First-principles data

Calculations on CoFeSc2GaO7 [P63mc] with LDA+U yield a spin-spiral wavenumber q (generalised Bloch theorem) of 728 ° per nm.
Calculations on FeAlO<sub>3</sub> (iron aluminum oxide) [C2/m] with LDA+U yield a spin-spiral wavenumber q (generalised Bloch theorem) of 327 ° per nm.
With LDA, we obtain for orthorhombic MnNiGe [Pnma] a spin-spiral wavenumber q (generalised Bloch theorem) of 0 ° per nm.
Calculations on VO2 [I41/amd] with LDA+U yield a spin-spiral wavenumber q (generalised Bloch theorem) of 0 ° per nm.
Calculations on intermetallic MnIr<sub>2</sub> [P-3m1] with LDA yield a spin-spiral wavenumber q (generalised Bloch theorem) of 880 ° per nm.
Calculations on Mn3Ni3N2 [C2] with LDA yield a spin-spiral wavenumber q (generalised Bloch theorem) of 288 ° per nm.
With LDA+U, we obtain for NiFe2O4 [C2/m] a spin-spiral wavenumber q (generalised Bloch theorem) of 173 ° per nm.
Calculations on V4SbTe3 [P63/mmc] with LDA yield a spin-spiral wavenumber q (generalised Bloch theorem) of 0 ° per nm.